DFT results

PBEsol on HSE06 geometries gives the F–Zn complex (F(i)–Zn(Si)) in silicon (charge +1, spin 1, about Cs symmetry, nucleus: Si with 3 Si at 2.32 to 2.34 Å and 1 Zn at 2.42 Å, 4.2 Å from the atom with the most spin, mean of 2 alike) (remark: the ground state is unsure; not fully relaxed; sensitive to the k-mesh; the isotropic part lacks core polarization) an isotropic ²⁹Si hyperfine coupling a of -13.4 MHz and an axial ²⁹Si hyperfine coupling b (A∥ = a + 2b) of -9.20 MHz.